First-principles data

Ta5VSn2 (P-4m2, No. 115)
functional: HSE12s
DOS within ~0.4 eV of EF: 0.800 states/eV per atom

Ca3LaTi4O12 (Pm, No. 6), vanadium replacing titanium (site 2 of 2), 1 in 8
functional: DFT (PBEsol)
DOS within ~0.4 eV of EF: 0.204 states/eV per atom
spin polarization near the Fermi level: 30.44 %
total magnetic moment per cell: 2.367 Bohr magnetons

FeNb2S6, sheet
functional: HSEsol
largest single-site spin moment (m_max): 2.600 Bohr magnetons

yttrium oxyorthogermanate (Y2GeO5) (C2/c, No. 15), copper replacing germanium (CuGe), 1 in 4
functional: DD-r²SCANH
calculated energy gap between occupied and unoccupied states: 3.441 eV
total magnetic moment per cell: 3 Bohr magnetons
largest single-site spin moment (m_max): 1.114 Bohr magnetons

Hf2TaSSe5 (Cm), sheet, 2 layers
functional: rVV10
cleaving energy: 0.43 J/m2

Ti2VGe2 (P4/mbm), (101) surface, 10.8 Å film
functional: DFT (r2SCAN)
E_surf: 2.21 J/m2

TiP2O6F2 (P-3, No. 147)
functional: SevenNet-l3i5+D3(BJ) (machine-learned potential)
G_Hill: 21.58 GPa
Young's modulus E in the Hill approximation: 49.34 GPa
elastic stiffness coefficient c11: 91.69 GPa
elastic stiffness coefficient c12: -15.59 GPa
elastic stiffness coefficient c13: 18.82 GPa
elastic stiffness coefficient c33: 18.70 GPa

Ti4TaRu3Cu2 (Cm, No. 8), neutral titanium monovacancy (VTi) (site 1 of 4), 30-atom cell, from the pure elements
functional: PET-OMat-S (machine-learned potential)
formation energy E_f: 2.34 eV

AuAlS2 (P2/c, No. 13), (110) surface plane, 6.3 Å film
functional: optPBE-vdW
EA: 4.43 eV

Y3LuS4Te2 (C2, No. 5)
functional: DFT (PBEsol)
remark: doubtful: it relaxed to a cell whose proportions differ from the given one's by over 8%
B0: 50 GPa

perovskite YGaO3, (001) surface plane, 10.5 Å film
functional: hybrid DFT (HSE06)
E_surf: 1.44 J/m2

KFe2Se3 (Cmcm, No. 63)
functional: PET-OMat-S (machine-learned potential)
cell volume per atom: 25.3 Å^3/atom

Pd2Cd3In3 (Amm2, No. 38)
functional: PET-OMat-S (machine-learned potential)
cell volume per atom: 21.4 Å^3/atom

ZrVPt6 (P4/mmm, No. 123)
functional: DFT (r2SCAN)
DOS within ~0.4 eV of EF: 0.583 states/eV per atom
spin polarization near the Fermi level: 42.28 %
largest single-site spin moment (m_max): 1.792 Bohr magnetons

PdPtSe2O6 (P-1)
functional: rev-vdW-DF2
remark: doubtful: the cell and its end members may not have kept one structure
mixing enthalpy with respect to P21/m PdSeO3 and P21/m PtSeO3: -1.138 meV per atom

Nb3TeCl7 (P-3m1), sheet, 2 layers
functional: HSE06+D3(BJ)
EA: 4.12 eV

V3FePt12 (P4/mmm, No. 123)
functional: DFT (PBEsol)
B0: 270 GPa

Zr2Cr3Si (P63/mmc, No. 194), neutral silicon monovacancy (VSi), 36-atom cell
functional: DFT (r2SCAN)
DOS within ~0.4 eV of EF: 0.963 states/eV per atom

Cd7ZnSeTe7 (Cm, No. 8), antimony replacing tellurium (SbTe) (site 3 of 7), 1 in 21
functional: hybrid DFT (HSE06)
remark: doubtful: it includes the strain energy of another functional's geometry
substitutional energy: 1.98 eV

Mg7Zn (P3m1), neutral Mg vacancy (site 3 of 3), 72-atom cell, Mg-rich
functional: vdW-DF2
remark: doubtful: it includes the strain energy of another functional's geometry
formation energy E_f: 0.48 eV

La2Pt4Al3Sn (P-4m2, No. 115)
functional: DFT-LDA
DOS within ~0.4 eV of EF: 0.595 states/eV per atom

Ag2Zn2TeO6 (C2/m, No. 12)
functional: EV93
reciprocal of the direction-averaged inverse hole effective mass: 1.695 m_0
optical transition energy (median): 7.541 eV

Ca6GeO8 (Fm-3m, No. 225), neutral oxygen monovacancy (VO) (6-fold site), 30-atom cell
functional: B3PW91
calculated widest gap in the density of states around EF: 3.063 eV
calculated energy gap between occupied and unoccupied states: 1.355 eV

Ba2Au2Sn (Immm), (010) surface, 6.4 Å film
functional: BEEF-vdW
remark: doubtful: it includes the strain energy of another functional's geometry
E_surf: 0.36 J/m2

Sr2LaO3 (C2/m, No. 12)
functional: DFT (r2SCAN)
cell length a: 6.298 angstrom
b lattice parameter: 10.96 angstrom
unit-cell parameter c: 3.641 angstrom
crystal density: 5.865 g/cc
average distance from each atom to its closest neighbor: 2.552 angstrom
average distance from Sr to its 6 nearest neighbors: 2.592 angstrom

Zr3Pt2AuAl3 (P31m, No. 157), neutral gold monovacancy (VAu), 54-atom cell
functional: DFT (r2SCAN)
average outward breathing displacement of the defect's nearest neighbours: -0.095 angstrom
maximum change in position of a host atom: 0.125 angstrom

Sc2Zr6SO (Fm-3m, No. 225)
functional: MS-PBEl
formation energy per atom: -0.87 eV/atom

InGa3AlP5 (Cm, No. 8)
functional: DFT (r2SCAN)
cell volume per atom: 21.3 Å^3/atom

HgIn2S4 (Fd-3m), neutral S-on-Hg antisite, 28-atom cell, from the pure elements
functional: DFT (PBEsol)
formation energy E_f: 1.76 eV

HfTiPd4Al2 (P-6m2, No. 187), (11-20) surface plane, 8.4 Å film
functional: hybrid DFT (HSE06)
DOS within ~0.2 eV of EF: 0.484 states/eV per atom

Sc2CrF8 (C2/m, No. 12)
functional: r²SCAN+SOC
calculated band-gap energy: 1.21 eV

Nb5Ru3 (P4/mmm, No. 123), neutral ruthenium monovacancy (VRu) (site 2 of 2), 32-atom cell
functional: DFT (r2SCAN)
DOS within ~0.4 eV of EF: 0.950 states/eV per atom